When a shorted capacitor of wurtzite AlN (0001) between Al(111) electrodes (12 cation planes thick, fcc Al strained to fit the film, abrupt single-domain model, at the interface that the polarization points away from) is calculated with r2SCAN+rVV10 (remark: not checked against measurements; an electrode reconstructed), the areal density of contacts between nitrogen in the film and aluminum in the electrode is 12.0 per nm², the shortest N(film)–Al(electrode) distance is 1.91 Å, the mean contact distance d(N_film–Al_electrode) is 1.93 Å, the areal density of Al(film)–Al(electrode) contacts is 3.4 per nm², the length of the closest film–electrode Al···Al contact is 2.90 Å and the mean interatomic distance for film–electrode Al···Al contacts is 2.90 Å.